Simulation summary

We ran harmonic transition-state theory on RPBE//rev-vdW-DF2 on H₂O* → OH* + H* on ethylbenzene-precovered Ru(101̄5) (1.8 molecules/nm²) (1.69 nm² cell, PhEt: ethylbenzene) and found that its log10 of the forward rate constant in s⁻¹ at 200 °C is 8.7, its log10 of the forward rate constant in s⁻¹ at 300 °C is 9.4, its log10 of the forward rate constant in s⁻¹ at 400 °C is 9.9 and its log10 k_b (s⁻¹ per site, unit coverages) at 300 °C is 2.8.

We ran harmonic transition-state theory on RPBE//rev-vdW-DF2 on the reaction MoO2I2* + BH2* → MoO2I* + BH2I* on Mo(111) (remark: a bond is so stretched that an adsorbate may be little more than its pieces; the path's real top is probably higher; only an estimate, as no saddle converged) and found that its log10 of the forward rate coefficient in s⁻¹ per surface site at 200 °C, for unit coverages of the reactants is -20.4, its log10 of the forward rate coefficient in s⁻¹ per surface site at 300 °C, for unit coverages of the reactants is -14.2 and its log10 of the forward rate coefficient in s⁻¹ per surface site at 400 °C, for unit coverages of the reactants is -9.8.

When the reaction Si2H6* → SiH3SiH2* + H* on Ni/Si-terminated NiSi(111) precovered with 8.6 CO per nm² (1.16 nm² cell) is calculated with harmonic transition-state theory on rev-vdW-DF2 (remark: this method missed its lab check on clean surfaces' barriers; the surface itself rearranges; the layer rearranges into a higher form than its reference, and a lower one may exist), the log10 of the forward rate constant in s⁻¹ at 200 °C is -0.3, the log10 of the forward rate constant in s⁻¹ at 300 °C is 1.8, the log10 of the forward rate constant in s⁻¹ at 400 °C is 3.2, the log10 k_b (s⁻¹ per site, unit coverages) at 300 °C is 4.3 and the log10 of the probability of reaction per impinging gas molecule at 300 °C, provided the layer does not block it is -11.1.

We ran harmonic transition-state theory on r2SCAN+rVV10//rev-vdW-DF2 on the reaction MoOBr3* → MoBr3* + O* on Si-terminated hexagonal MoSi2(10-11) (remark: the same calculation in rev-vdW-DF2 missed its lab check on barriers; the surface itself rearranges; further bonds break past the saddle) and found that its log10 of the forward rate constant in s⁻¹ at 200 °C is 2.8, its log10 of the forward rate constant in s⁻¹ at 300 °C is 4.5, its log10 of the forward rate constant in s⁻¹ at 400 °C is 5.8 and its log10 k_b (s⁻¹ per site, unit coverages) at 300 °C is 2.8.

When the reaction Si2H6* → SiH3SiH2* + H* on Si-terminated NbSi2(10-12) precovered with 9.1 Cl per nm² (1.53 nm² cell) is calculated with harmonic transition-state theory on RPBE//rev-vdW-DF2 (remark: the surface itself rearranges; the layer rearranges into a lower form than its reference; an adsorbed state may be short-lived; it may split as it lands; the layer has a lower arrangement that the search missed; counts from the reactant's rearranged layer; the top may be too high, as its layer is in a higher form than the reactant's; the search may have missed a lower arrangement of the layer; may include a further rebuilding of the surface; the barrier may be far too high, as the top wasn't joined to the reactant; getting through the layer probably has a higher barrier; no saddle, as the path falls straight to the products; the reactant is unbound in this method, so this means little), the log10 of the forward rate constant in s⁻¹ at 200 °C is -8.2, the log10 of the forward rate constant in s⁻¹ at 300 °C is -5.0 and the log10 of the forward rate constant in s⁻¹ at 400 °C is -2.7.

We ran harmonic transition-state theory on rev-vdW-DF2 on the reaction Rh(C2H4)2(acac)* + O* → Rh(CH3C(O)CHC(CH2)O)(C2H4)2* + OH* on Rh(111) precovered with 7.6 O per nm² (1.57 nm² cell, acac: acetylacetonate) (remark: this method missed its lab check on clean surfaces' barriers; the layer has a lower arrangement that the search missed; the layer rearranges into a higher form than its reference, and a lower one may exist; the search may have missed a lower arrangement of the layer; may be too fast, as any rise to the separated fragments isn't counted) and found that its log10 of the forward rate coefficient in s⁻¹ per surface site at 200 °C, for unit coverages of the reactants is 0.0, its log10 of the forward rate coefficient in s⁻¹ per surface site at 300 °C, for unit coverages of the reactants is 2.0 and its log10 of the forward rate coefficient in s⁻¹ per surface site at 400 °C, for unit coverages of the reactants is 3.4.

We ran harmonic transition-state theory on r2SCAN+rVV10//rev-vdW-DF2 on the elementary step Al(CH₃)₃* → Al(CH₃)₂* + CH₃* on IrAl(110) (Al/Ir termination) precovered with 7.8 Cl per nm² (1.02 nm² cell) (remark: the same calculation in rev-vdW-DF2 missed its lab check on clean surfaces' barriers; the layer rearranges into a higher form than its reference, and a lower one may exist; it may split as it lands; only an estimate, as no saddle converged) and found that its log10 of the forward rate constant in s⁻¹ at 200 °C is 8.4, its log10 of the forward rate constant in s⁻¹ at 300 °C is 9.2 and its log10 of the forward rate constant in s⁻¹ at 400 °C is 9.8.

We ran harmonic transition-state theory on optB88-vdW//rev-vdW-DF2 on the reaction CH3CCH* → CH3CC* + H* on W(110) (remark: the same calculation in rev-vdW-DF2 missed its lab check on barriers) and found that its log10 of the forward rate constant in s⁻¹ at 200 °C is 2.6, its log10 of the forward rate constant in s⁻¹ at 300 °C is 4.5, its log10 of the forward rate constant in s⁻¹ at 400 °C is 5.9, its log10 k_b (s⁻¹ per site, unit coverages) at 300 °C is 3.7 and its base-10 logarithm of the reactive sticking coefficient at 300 °C is 0.0.

We ran harmonic transition-state theory on rev-vdW-DF2 on the reaction Ti(CH3)2Cp2* → Ti(cyclo[CCHCHCHCH])(CH3)2(Cp)* + H* on N/Ti-terminated TiN(100) (remark: this method missed its lab check on barriers) and found that its log10 of the forward rate constant in s⁻¹ at 200 °C is 1.4, its log10 of the forward rate constant in s⁻¹ at 300 °C is 3.2, its log10 of the forward rate constant in s⁻¹ at 400 °C is 4.5, its log10 k_b (s⁻¹ per site, unit coverages) at 300 °C is 6.7 and its base-10 logarithm of the reactive sticking coefficient at 300 °C is -6.8.

We ran harmonic transition-state theory on r2SCAN+rVV10//rev-vdW-DF2 on SiI₂N(C(CH₃)(NCH(CH₃)₂))(CH(CH₃)₂)* decomposition to SiI₂* and iPr-amd* on CoSi₂(110) with Co/Si termination (iPr-amd: N,N'-diisopropylacetamidinate) (remark: the same calculation in rev-vdW-DF2 missed its lab check on barriers; further bonds break past the saddle) and found that its log10 of the forward rate constant in s⁻¹ at 200 °C is 5.2, its log10 of the forward rate constant in s⁻¹ at 300 °C is 6.4 and its log10 of the forward rate constant in s⁻¹ at 400 °C is 7.3.

We ran harmonic transition-state theory on optB88-vdW//rev-vdW-DF2 on the reaction Co(iPr-dad)2* → Co(iPr-dad)* + iPr-dad* on Co/Si-terminated CoSi(100) precovered with 20.5 Co per nm² (1.56 nm² cell, iPr-dad: 1,4-diisopropyl-1,4-diazabutadiene) (remark: the same calculation in rev-vdW-DF2 missed its lab check on clean surfaces' barriers; the barrier may be far too high, as the path may not begin at the reactant's lowest pose; the surface itself rearranges; DFT didn't follow the whole path; may be too fast, as any rise to the separated fragments isn't counted) and found that its log10 of the forward rate constant in s⁻¹ at 200 °C is -17.5, its log10 of the forward rate constant in s⁻¹ at 300 °C is -12.2, its log10 of the forward rate constant in s⁻¹ at 400 °C is -8.5 and its base-10 logarithm of the reactive sticking coefficient at 300 °C is 0.0.

We ran harmonic transition-state theory on r2SCAN+rVV10//rev-vdW-DF2 on the bond-breaking step N₂H₄* → NH₂NH* + hydrogen adatom on iridium (211) with a preadsorbed NH density of 9.1 nm⁻² (1.09 nm² cell) (remark: the same calculation in rev-vdW-DF2 missed its lab check on clean surfaces' barriers; the layer rearranges into a higher form than its reference, and a lower one may exist) and found that its log10 of the forward rate constant in s⁻¹ at 200 °C is 0.1, its log10 of the forward rate constant in s⁻¹ at 300 °C is 2.5, its log10 of the forward rate constant in s⁻¹ at 400 °C is 4.2 and its log10 k_b (s⁻¹ per site, unit coverages) at 300 °C is 4.1.

When the reaction SiC(CH3)(NCH3)2* → Me-amd* + Si* on Co(0001) (Me-amd: N,N'-dimethylacetamidinate) is calculated with harmonic transition-state theory on RPBE//rev-vdW-DF2 (remark: no saddle was found on the path), the log10 of the forward rate constant in s⁻¹ at 200 °C is 13.0, the log10 of the forward rate constant in s⁻¹ at 300 °C is 13.1, the log10 of the forward rate constant in s⁻¹ at 400 °C is 13.1 and the log10 k_b (s⁻¹ per site, unit coverages) at 300 °C is 2.3.

We ran harmonic transition-state theory on rev-vdW-DF2 on the reaction cyclo[CH2CH2CH2CH2CH]* → cyclo[CH2CH2CH2CHCH]* + H* on Cu(111) (remark: this method missed its lab check on barriers) and found that its log10 of the forward rate constant in s⁻¹ at 200 °C is 8.4, its log10 of the forward rate constant in s⁻¹ at 300 °C is 9.2, its log10 of the forward rate constant in s⁻¹ at 400 °C is 9.8 and its log10 k_b (s⁻¹ per site, unit coverages) at 300 °C is 6.6.

We ran harmonic transition-state theory on r2SCAN+rVV10//rev-vdW-DF2 on the reaction TaBr* → Ta* + Br* on Al-terminated Al3Ta(110) precovered with 6.5 Al per nm² (1.4 nm² cell) (remark: the same calculation in rev-vdW-DF2 missed its lab check on clean surfaces' barriers; the barrier may be too high, as the path starts above the reactants' lowest state; the surface itself rearranges) and found that its log10 of the forward rate constant in s⁻¹ at 200 °C is -0.1, its log10 of the forward rate constant in s⁻¹ at 300 °C is 2.0 and its log10 of the forward rate constant in s⁻¹ at 400 °C is 3.5.

When CH₂CHCHC* → CHCHCHC* + H* on Al/Cu-terminated θ-CuAl₂(101) is calculated with harmonic transition-state theory on r2SCAN+rVV10//rev-vdW-DF2 (remark: the same calculation in rev-vdW-DF2 missed its lab check on barriers; the surface itself rearranges), the log10 of the forward rate constant in s⁻¹ at 200 °C is 3.2, the log10 of the forward rate constant in s⁻¹ at 300 °C is 5.0 and the log10 of the forward rate constant in s⁻¹ at 400 °C is 6.3.

We ran harmonic transition-state theory on optB88-vdW//rev-vdW-DF2 on Si₃H₈* → SiH₃SiH₂* + SiH₃* on tetragonal WSi₂(112) (Si-terminated) with 14.5 F/nm² preadsorbed (1.24 nm² cell) (remark: the same calculation in rev-vdW-DF2 missed its lab check on clean surfaces' barriers; the surface itself rearranges; the layer rearranges into a lower form than its reference; the layer has a lower arrangement that the search missed; counts from the reactant's rearranged layer; may include a further rebuilding of the surface; a lower path may have been missed; only an estimate, as no saddle converged) and found that its log10 of the forward rate constant in s⁻¹ at 200 °C is -17.0, its log10 of the forward rate constant in s⁻¹ at 300 °C is -12.2 and its log10 of the forward rate constant in s⁻¹ at 400 °C is -8.9.

We ran harmonic transition-state theory on optB88-vdW//rev-vdW-DF2 on the reaction NiCp(NO)* + H* → Ni(NO)* + CpH* on Ni-terminated δ-Ni2Si(100) (axes b < a < c) (remark: the same calculation in rev-vdW-DF2 missed its lab check on barriers; an adsorbate's ring lies on the surface, and has nearly left its metal; the saddle is only one stage's, and another may be higher; DFT didn't follow the whole path) and found that its log10 of the forward rate coefficient in s⁻¹ per surface site at 200 °C, for unit coverages of the reactants is 6.1, its log10 of the forward rate coefficient in s⁻¹ per surface site at 300 °C, for unit coverages of the reactants is 7.3 and its log10 of the forward rate coefficient in s⁻¹ per surface site at 400 °C, for unit coverages of the reactants is 8.1.

When the splitting of surface-bound Si₃H₈ into adsorbed SiH₃SiHSiH₃ and one hydrogen adatom on the silicon-terminated (110) face of Mo₃Si precovered with 5.9 iodine atoms per square nanometer (1.35 nm² cell) is calculated with harmonic transition-state theory on RPBE//rev-vdW-DF2 (remark: it may split as it lands; the layer rearranges into a higher form than its reference, and a lower one may exist; the reactant is unbound in this method, so this means little), the log10 of the forward rate constant in s⁻¹ at 200 °C is -12.1, the log10 of the forward rate constant in s⁻¹ at 300 °C is -8.3 and the log10 of the forward rate constant in s⁻¹ at 400 °C is -5.6.

When the reaction Pt(CH2CHCH)* → Pt* + CH2CHCH* on Pt(111) is calculated with harmonic transition-state theory on r2SCAN+rVV10//rev-vdW-DF2 (remark: the same calculation in rev-vdW-DF2 missed its lab check on barriers), the log10 of the forward rate constant in s⁻¹ at 200 °C is 5.8, the log10 of the forward rate constant in s⁻¹ at 300 °C is 7.0, the log10 of the forward rate constant in s⁻¹ at 400 °C is 7.8 and the log10 k_b (s⁻¹ per site, unit coverages) at 300 °C is 8.8.

We ran harmonic transition-state theory on r2SCAN+rVV10//rev-vdW-DF2 on the splitting of surface-bound SiCl₄ into adsorbed SiCl₃ and one chlorine adatom on the silicon-terminated (101̄2) face of TaSi₂ precovered with 15.7 fluorine atoms per square nanometer (1.53 nm² cell) (remark: the same calculation in rev-vdW-DF2 missed its lab check on clean surfaces' barriers; the surface itself rearranges; the layer rearranges into a lower form than its reference; the layer has a lower arrangement that the search missed; the barrier may be far too high, as the path may not begin at the reactant's lowest pose; counts from the reactant's rearranged layer; the top may be too high, as its layer is in a higher form than the reactant's; the search may have missed a lower arrangement of the layer; may include a further rebuilding of the surface; may be too fast, as any rise to the separated fragments isn't counted) and found that its log10 of the forward rate constant in s⁻¹ at 200 °C is -10.3, its log10 of the forward rate constant in s⁻¹ at 300 °C is -6.5 and its log10 of the forward rate constant in s⁻¹ at 400 °C is -3.7.

When the reaction AlCpI* → AlI* + (Cp)* on Al-terminated Ni2Al3(10-11) is calculated with harmonic transition-state theory on RPBE//rev-vdW-DF2 (remark: the barrier may be far too high, as the top wasn't joined to the reactant; no saddle, as the path falls straight to the products), the log10 of the forward rate constant in s⁻¹ at 200 °C is 10.9, the log10 of the forward rate constant in s⁻¹ at 300 °C is 11.3, the log10 of the forward rate constant in s⁻¹ at 400 °C is 11.5 and the log10 k_b (s⁻¹ per site, unit coverages) at 300 °C is 4.4.

When CH₃C* → CH₂C* + H* on the Al-terminated D0₂₃ ZrAl₃(110) surface is calculated with harmonic transition-state theory on r2SCAN+rVV10//rev-vdW-DF2 (remark: the same calculation in rev-vdW-DF2 missed its lab check on barriers), the log10 of the forward rate constant in s⁻¹ at 200 °C is 6.4, the log10 of the forward rate constant in s⁻¹ at 300 °C is 7.4, the log10 of the forward rate constant in s⁻¹ at 400 °C is 8.1 and the log10 k_b (s⁻¹ per site, unit coverages) at 300 °C is 7.8.

When bond cleavage in Ti(CH₃)Cl₃* giving Ti(CH₃)Cl₂* + Cl* on Si-terminated C54-TiSi₂(111) after preadsorption of 17.6 H atoms nm⁻² (1.36 nm² cell) is calculated with harmonic transition-state theory on rev-vdW-DF2 (remark: this method missed its lab check on clean surfaces' barriers; the surface itself rearranges; the layer rearranges into a higher form than its reference, and a lower one may exist; it may split as it lands; the layer has a lower arrangement that the search missed; the barrier may be far too high, as the path may not begin at the reactant's lowest pose; the saddle has no imaginary mode on a rigid slab; the search may have missed a lower arrangement of the layer; may include a further rebuilding of the surface; may be too fast, as any rise to the separated fragments isn't counted), the log10 of the forward rate constant in s⁻¹ at 200 °C is 3.0, the log10 of the forward rate constant in s⁻¹ at 300 °C is 5.0 and the log10 of the forward rate constant in s⁻¹ at 400 °C is 6.4.